Simulation summary

- Fe₆Sn₂B (P6̄2m, No. 189): DFT (r2SCAN) bulk modulus 130 GPa
- NaZr₆Ta₃Nb₆N₁₂S₆ (P6̄2m, No. 189): DFT (r2SCAN) shear modulus 49 GPa, Young's modulus 128 GPa
- CsCa2Cl5 (Cmmm): r2SCAN+rVV10 volume 30 Å³ per atom
- V₅S₈ (C2/m, No. 12), (110)-oriented surface: DFT (r2SCAN) (remark: on (110), O next to V, H to S) energy of H2O's fragments side by side in r2SCAN -0.22 eV
- BaMgSb (P4/nmm, No. 129): DFT (r2SCAN) formation energy -0.8 eV per atom
- Cs₂Ca₂HfNb₂O₁₀ (P2₁/c, No. 14): DFT (r2SCAN) density 5.64 g/cm³, energy above competing phases 11 meV/atom, cohesive energy 6.19 eV/atom
- Mg₁₂Pt₉Zn₄ (F4̄3m, No. 216), neutral vacancy on the Pt sublattice (V(Pt)), Pt-rich limit: DFT (r2SCAN) formation energy 0.4 eV
- TiNb₃SiS₄ (I4/mcm, No. 140): DFT (r2SCAN) volume 31 Å³ per atom
- LiGdZn₂N₁₆H₃₂Cl₈ (P2/m, No. 10): r2SCAN+rVV10 density 2.40 g/cm³, energy above competing phases 151 meV/atom, cohesive energy 3.41 eV/atom
- V2Pt (Cmcm): DFT (r2SCAN) mean surface energy of the equilibrium shape 2.27 J/m², flatness of the equilibrium shape 1.11, elongation of the equilibrium shape 1.08, formation energy of a 5 nm particle -0.171 eV per atom
- Ir2GaAl (Fm-3m), (331) surface: DFT (r2SCAN) surface energy 1.9 J/m²
- Ca₂LaAl₃Sn₂O₁₂ (I4₁/acd, No. 142): r2SCAN+rVV10 calculated band gap 4.5 eV